Calculated properties

- Sc5Pd2 intermetallic [Ibam]: DFT (r2SCAN) absorption of a small sphere in water (400 to 700 nm) 20 μm²/μm³, absorption of a small sphere in water (700 to 1350 nm) 5.5 μm²/μm³
- TiCo4In intermetallic [F-43m]: DFT (r2SCAN) absorption of a small sphere in water (400 to 700 nm) 13 μm²/μm³, absorption of a small sphere in water (700 to 1350 nm) 3.5 μm²/μm³
- La2RuOsP2O2 [P-4m2]: DFT (r2SCAN) absorption of a small sphere in water (400 to 700 nm) 14 μm²/μm³, absorption of a small sphere in water (700 to 1350 nm) 3.2 μm²/μm³
- Mg4Pt5Ga intermetallic [P4/mmm]: DFT (r2SCAN) absorption of a small sphere in water (400 to 700 nm) 19 μm²/μm³, absorption of a small sphere in water (700 to 1350 nm) 5.2 μm²/μm³
- MgPd4In3 intermetallic [I4/mmm]: DFT (r2SCAN) absorption of a small sphere in water (400 to 700 nm) 35 μm²/μm³, absorption of a small sphere in water (700 to 1350 nm) 1.6 μm²/μm³
- Y6P3Se2S [C2/m]: DFT (r2SCAN) absorption of a small sphere in water (400 to 700 nm) 9.0 μm²/μm³, absorption of a small sphere in water (700 to 1350 nm) 28 μm²/μm³
- Y6PdAg5 [Cmmm]: DFT (r2SCAN) absorption of a small sphere in water (400 to 700 nm) 35 μm²/μm³, absorption of a small sphere in water (700 to 1350 nm) 7.2 μm²/μm³
- HfZrSbP [P63mc]: DFT (r2SCAN) absorption of a small sphere in water (400 to 700 nm) 12 μm²/μm³, absorption of a small sphere in water (700 to 1350 nm) 5.8 μm²/μm³
- γ-ZrNiH3: DFT (r2SCAN) absorption of a small sphere in water (400 to 700 nm) 16 μm²/μm³, absorption of a small sphere in water (700 to 1350 nm) 7.9 μm²/μm³
- strontium palladium arsenide Sr2Pd6As3 [P-62m]: DFT (r2SCAN) absorption of a small sphere in water (400 to 700 nm) 18 μm²/μm³, absorption of a small sphere in water (700 to 1350 nm) 5.4 μm²/μm³
- zirconium aluminum germanide Zr4AlGe [I422]: DFT (r2SCAN) absorption of a small sphere in water (400 to 700 nm) 16 μm²/μm³, absorption of a small sphere in water (700 to 1350 nm) 5.8 μm²/μm³
- Sr2Pt2Ga intermetallic [C2/c]: DFT (r2SCAN) absorption of a small sphere in water (400 to 700 nm) 22 μm²/μm³, absorption of a small sphere in water (700 to 1350 nm) 4.8 μm²/μm³